Computed values

compound; space group; case; theory; remark; result
yttrium scandium nitride YScN2; R-3m, No. 166; (21-34) face, terminated by YScN2 over YScN2, from the bulk band edges; r2SCAN; -; electron affinity χ 2.97 eV
Mn3Al2Si3; P-1; (001) surface, ending in Mn over Al and Al; r2SCAN; -; workfunction 3.77 eV
L-antimony(III) oxide fluoride; -; vacant O site (Va_O); HSE06; further charges may be stable; "(2+/0) thermodynamic transition level above the valence band edge 2.45 eV; (2+/0) thermodynamic transition level below the conduction band edge 1.74 eV"
MgGa2GeN4; I-42m, No. 121; Si on the Ga site (Si_Ga), under the most favorable growth conditions for the defect; r²SCAN with HSE06 band edges; -; defect formation enthalpy with the Fermi energy at midgap 0.45 eV